{"compound": "amorphous ternary oxide containing gallium and zinc in a mole ratio of 1 to 2", "system": "Zn atom (with a share of the trapped electrons; neighbours O at 1.93, 1.98 and 2.08 Å; nearest metal Zn at 2.43 Å; 1.8 Å from the defect) at an O vacancy (charge 0; the missing O was bonded to 1 Ga and 3 Zn; nearest metals Zn at 1.4 Å, Zn at 1.8 Å, Zn at 1.8 Å, Ga at 3.2 Å and Zn at 3.2 Å)", "method": "HSE06 on r2SCAN geometries", "remark": "such values missed their lab check; a learned potential made the glass; includes a lasting rearrangement of the glass", "⁶⁷Zn C_Q [MHz]": 23.1, "η (EFG)": 0.70}
{"compound": "amorphous In-Ga-Zn oxide (In:Ga:Zn = 1:3:6)", "system": "nearest metal to an H on metal at interstitial H (charge -1)", "method": "LAK on r2SCAN geometries", "remark": "such values missed their lab check; a learned potential made the glass; some sites include a lasting rearrangement of the glass; most sites probably have a lower form", "⁷¹Ga QCC magnitude (C_Q), avg. of 8 sites where the metal is Ga [MHz]": 19.1, "minimum absolute ⁷¹Ga quadrupolar coupling constant C_Q among 8 sites where that atom is Ga [MHz]": 12.9, "max abs(C_Q) of ⁷¹Ga for 8 sites with Ga as that atom [MHz]": 23.5, "⁷¹Ga NMR C_Q magnitude spread (1σ, 8 sites where that atom is Ga) [MHz]": 4.3}
{"compound": "CH2_Te defect in free-standing single-layer 2H-MoTe2", "method": "r2SCAN+rVV10", "remark": "such values missed their lab check", "acceptor ionization energy (0/-1) [eV]": 1.23, "(0/-1) thermodynamic transition level below the conduction band edge [eV]": -0.06, "Fermi-level position of the 0/-1 charge-state transition, with the vacuum level as zero [eV]": -3.84}
{"compound": "H at an interstitial site near the interface between the WSe2 monolayer and its amorphous Al2O3 overlayer", "system": "3.3 Å from interface 2 in a-Al2O3, bonded to 1 O for q = +1 and to 2 Al for q = -1", "method": "HSE06+D3(BJ)", "remark": "one site in one model", "spin-only total magnetic moment of the supercell, charge state -1 [μ_B]": 0.00, "shortest bond length of the H atom, to Al, charge state -1 [Å]": 1.797, "IAO partial charge on H (charge state -1) [e]": -0.26}
{"compound": "O on C's site with added H near the interface of nitrided SiO2 on the polar faces of 4H-SiC", "system": "6.8 Å into the 4H-SiC from interface 1, the Si face, (0001), of 4H-SiC against nitrided SiO2", "method": "hybrid DFT (HSE06)", "remark": "one site in one model", "spin-only total magnetic moment of the supercell, charge state +2 [μ_B]": 1, "highest Hirshfeld atomic spin density, on Si, q = +2 [μ_B]": 0.23}
{"compound": "single Zr atom adsorbed at a close-packed step of W(110)", "method": "transition-state theory on RPBE with r2SCAN+rVV10's prefactor", "remark": "the same calculation in r2SCAN+rVV10 missed its lab check on barriers", "single-path hop rate of a step-attached adatom along the step foot at 25 °C [s⁻¹]": 720, "single-path hop rate of a step-attached adatom along the step foot at 100 °C [s⁻¹]": 59000, "single-path hop rate of a step-attached adatom along the step foot at 250 °C [s⁻¹]": 9e+06, "single-path hop rate of a step-attached adatom along the step foot at 400 °C [s⁻¹]": 1.5e+08}
{"compound": "Li-Hf co-doped h-BN-like GaN (12.5% Li, 25% Hf of cation sites), constrained to be planar", "system": "σ = 0, single SQS configuration, Ga30Hf12Li6N48", "method": "r2SCAN+rVV10", "Ga effective coordination number": 3.9, "mean bond length of gallium atoms [Å]": 1.983, "Li effective coordination number": 4.3, "mean bond length of lithium atoms [Å]": 2.138, "Hf effective coordination number": 4.5, "mean bond length of hafnium atoms [Å]": 2.086}
{"compound": "InGaZnO4 (amorphous, low density, 4.75 g/cm³)", "system": "O atom (bonded to 3 In and 1 Zn; 2.61 Å from the defect) at an O vacancy (charge +2; the missing O was bonded to 2 In and 1 Ga; nearest metals Ga at 2.1 Å, In at 2.3 Å, In at 3.2 Å, In at 3.2 Å and Zn at 4.0 Å)", "method": "DFT (r2SCAN)", "remark": "not checked against measurements; a learned potential made the glass; includes a lasting rearrangement of the glass; without the cell's charged background, about 0.2 eV higher per unit of positive charge; with the core hole its sign may differ", "O 1s BE shift (initial state only) vs. mean O BE of the defect-free film [eV]": 0.17, "O 1s BE shift (initial state only, same atom, defective minus pristine) [eV]": 0.30}